First-principles data

Formula & Symmetry & System & Theory & Remark & Result \\
\hline
zincblende InP & - & vacant indium site (Va$_\text{In}$), charge 0, spin 1/2, about Cs symmetry, nucleus: In with 4 P at 2.55 to 2.56 Å, 4.33 Å from the atom with the most spin & r²SCAN on HSE06 geometries & a lower, rearranged state exists; the state is in doubt & net spin on the atom (in its Voronoi cell) 0.016 electrons \\
slab model of the orthorhombic Pbcn HfO$_2$ (010) surface (free-standing, 6 cation layers) & - & indexed on a 4.9 × 5.7 × 5.2 Å cell, bare & r²SCAN+rVV10 & not checked against measurements & mean bond length in cation layer 1 (counted from the surface, mean of both faces) 2.037 Å; mean bond length in cation layer 2 (counted from the surface, mean of both faces) 2.080 Å; mean bond length in cation layer 3 (counted from the surface, mean of both faces) 2.081 Å \\
gas-phase reaction GaMe2(NiPr2) → GaMe2(NHiPr) + propene & - & - & ωB97M-V//PBE0-D3(BJ) & not checked against measurements & reaction enthalpy at 298 K 61.9 kJ/mol; Gibbs energy of reaction at 298 K and 1 bar 4 kJ/mol; Gibbs energy of reaction at 500 K and 1 bar -35 kJ/mol; Gibbs energy of reaction at 700 K and 1 bar -74 kJ/mol \\
InGaZnO$_4$ (amorphous, low density, 4.75 g/cm³) & - & O atom (neighbours Ga at 1.80 Å (which has 3 O), Ga at 1.86 Å (4 O), Zn at 2.01 Å (4 O); 2.18 Å from the defect) at an O vacancy (charge +2; the missing O was bonded to 1 In, 1 Ga and 1 Zn; nearest metals Zn at 1.9 Å, In at 2.2 Å, Ga at 2.5 Å, Ga at 3.2 Å and Ga at 3.3 Å) & r2SCAN & such values missed their lab check; a learned potential made the glass & quadrupole coupling C_Q of ¹⁷O 4.60 MHz; field-gradient asymmetry η 0.47 \\
gas-phase ion-pair formation e⁻ + IO → O⁻ + I⁺ + e⁻ & - & - & r²SCAN-D4//ωB97X-D3(BJ) & not checked against measurements & thermochemical threshold energy at 0 K 11.38 eV \\
free-standing (110) film of 3 cation layers cut from zinc blende (F-43m) ZnO & - & indexed on a 4.5 × 4.5 × 4.5 Å cell, bare & r²SCAN+rVV10 & the same calculation in HSE06 missed its lab check; the k-mesh can miss a band edge & ionisation energy (from the bulk band edge, mean of both faces) 5.97 eV \\
germanium dangling bond back-bonded to three germanium atoms near the interface of GeO$_2$ with Ge(001) & - & 1.5 Å into the Ge from interface 2, total charge 0, reaction: Ge• + HF → Ge-F + H & HSE06 + transition-state theory with a kT/h prefactor & one path at one site in one model; the released atom ends up bonded, not free; more than one step, with one saddle converged; the reactants have a lower arrangement; not checked against measurements & log10 of the zero-point-corrected forward rate per second (at 125 °C) -1.8; log10 of the zero-point-corrected forward rate per second (at 400 °C) 4.4 \\
gaseous AlH2(nBu) & - & name: butyldihydridoaluminium & ωB97M-V//ωB97X-D3(BJ) & not checked against measurements & adiabatic electron affinity 0.09 eV; anion vertical detachment energy 0.79 eV \\
gaseous MeNO2 & - & name: nitromethane & CCSD(T)//ωB97X-D3(BJ) & - & vertical ionization energy 11.53 eV; adiabatic ionization energy 11.14 eV; adiabatic electron affinity 0.16 eV \\
gas-phase dissociation AcOMe⁺ → CH3OCO + CH3⁺ & - & parent molecule: methyl acetate & ωB97M-V//ωB97X-D3(BJ) & not checked against measurements & dissociation energy at 0 K 3.74 eV \\
gas-phase reaction Sc(nPr)3 → ScH(nPr)2 + propene & - & - & ωB97M-V//PBE0-D3(BJ) & not checked against measurements & reaction enthalpy at 298 K 105.0 kJ/mol; Gibbs energy of reaction at 298 K and 1 bar 54 kJ/mol; Gibbs energy of reaction at 500 K and 1 bar 17 kJ/mol; Gibbs energy of reaction at 700 K and 1 bar -20 kJ/mol \\
amorphous indium gallium zinc oxide with an atomic ratio of In:Ga:Zn = 4:2:3 & - & Zn atom (bonded to 4 O; 3.58 Å from the defect) at an O vacancy (charge 0; the missing O was bonded to 2 In and 2 Zn; nearest metals In at 2.1 Å, Zn at 2.1 Å, Zn at 2.6 Å, In at 3.2 Å and In at 3.5 Å) & LAK on r²SCAN geometries & such values missed their lab check; a learned potential made the glass; it may ionize in a larger cell; includes a lasting rearrangement of the glass & quadrupole coupling C_Q of ⁶⁷Zn -15.0 MHz \\
triclinic ordered Hf$_{0.5}$Zr$_{0.5}$O$_2$ & P$\bar{1}$, No. 2 & interstitial arsenic (As$_\text{i}$), an ordered alloy, with the pure elements as reservoirs & r²SCAN with HSE06 band edges & a lower state may be missing; not checked against measurements & formation energy with Fermi level in mid gap 4.27 eV; most stable charge with Fermi level in mid gap 3 e \\
amorphous TiO$_2$ with 4.1 OH/nm² & - & reaction O-[C4H12NSi]* + TiCl4 → O-TiCl3* + [C4H12NSi]Cl* at a full inhibitor layer of bis(dimethylamino)dimethylsilane (bound by SiMe2(NMe2)2 + H* → SiC4H12N* + C2H7N; 2.0 per nm²), 1.46 nm² cell & rev-vdW-DF2//r²SCAN+rVV10 & not checked against measurements; one patch of a glass that a learned potential made & transition-state energy (relative to the separated reactants) 0.54 eV; activation barrier (from the adsorbed state) 1.03 eV; reaction energy (from the separated reactants to the adsorbed products) -0.22 eV \\
product complex of the gas-phase ligand exchange TaF5 + Al(N(CH3)2)3 → Ta(N(CH3)2)F4 + Al(N(CH3)2)2F & - & singlet & ωB97X-D3(BJ) & - & Ta-F distance (bond that the reaction breaks) 4.17 Å; Ta-F Mayer bond order (bond that the reaction breaks) 0.00; Al-N distance (bond that the reaction breaks) 1.94 Å; Al-N Mayer bond order (bond that the reaction breaks) 0.61; Ta-N distance (bond that the reaction forms) 2.19 Å; Ta-N Mayer bond order (bond that the reaction forms) 0.67 \\
aqueous speciation reaction [TiOCl$_2$(H$_2$O)$_3$] + Cl⁻ + H⁺ = [TiCl$_3$(OH)(H$_2$O)$_2$] + H$_2$O & - & - & ωB97M-V/SMD//B3LYP-D4 with 12 explicit outer waters & not checked against measurements, and ωB97M-V/SMD's mean absolute error on binding constants is 1.8 log units & log10 of the equilibrium constant at 25 °C -3.2; standard Gibbs energy of reaction at 25 °C 18.4 kJ/mol \\
Mo_6/ML-MoS$_2$ (ML = monolayer) & - & unreacted with the surface & HSE06+D3(BJ)//r²SCAN+rVV10 & the same calculation in r2SCAN+rVV10 missed its lab check & energy of the heaped or upright form less the flat-lying form -1.86 eV \\
C on S's site in free-standing monolayer GeS (puckered) & - & - & rev-vdW-DF2 & - & most stable charge with Fermi level in mid gap 0.00 e \\
Al(N(CH$_3$)$_2$)F* → Al(N(CH$_3$)$_2$)* + F* on the Al/Co-terminated CoAl(110) surface & - & - & RPBE//rev-vdW-DF2 & this method puts whole depositions too far uphill & reaction energy (each species adsorbed separately) 0.65 eV \\
low-cristobalite SiO$_2$(101) with 4.9 single silanol groups per square nanometre & - & reaction O-SiMe2(NMe2)* + NH2 → O-SiMe(NMe2)(CH2)* + NH3 (hydrogen abstraction by a radical; following O-H* + SiMe2(NMe2)2 → O-SiMe2(NMe2)* + HNMe2; the grafted Si is bonded to one O of the surface), 1.63 nm² cell & transition-state theory on RPBE//r²SCAN+rVV10 & not checked against measurements; depends on whether the radical takes a hydrogen bond & log10 of the rate of crossing the barrier in s⁻¹ (from the gas at 1 Torr, per free site, 100 °C) 0.0; log10 of the rate of crossing the barrier in s⁻¹ (from the gas at 1 Torr, per free site, 200 °C) 0.7; log10 of the rate of crossing the barrier in s⁻¹ (from the gas at 1 Torr, per free site, 300 °C) 1.2; log10 of the rate of crossing the barrier in s⁻¹ (from the gas at 1 Torr, per free site, 400 °C) 1.6 \\
VH$_2$⁻ formation by electron attachment to gas-phase VH$_3$ with loss of a neutral hydrogen atom & - & - & B2GP-PLYP-D3(BJ)//ωB97X-D3(BJ) & not checked against measurements & thermochemical threshold energy at 0 K 1.46 eV \\
Si$_{0.5}$Ge$_{0.5}$(100)-(2×1), with one Cl on each dimer atom & - & etch step Cl2(g) → Cl (near the surface, with no covalent bond to it) + Cl (on a further Si), with none of the surface's bonds parted (the first reaction of Cl2 near the Si-Si back bond of (*Si)SiCl3; once the site has reacted with 2 Cl2), 1.22 nm² cell & r²SCAN+rVV10 & not checked against measurements; includes the strain of a crowded layer; one random arrangement of the alloy & adsorption energy before reaction (negative if bound) -0.20 eV; reaction energy (from the separated reactants to the product) 0.76 eV \\
gas-phase dissociation ZnMe(OSiH3) → ZnMe + SiH3O & - & - & B2GP-PLYP-D3(BJ)//ωB97X-D3(BJ) & not checked against measurements & bond dissociation energy at 0 K 4.75 eV \\
Ba2Pd5Ge4 & Cmce & r2SCAN structure, axes c < a < b & HSE06 & - & ballistic conductance per area (across the (111) plane) 0.296 ×10¹⁵ S/m² \\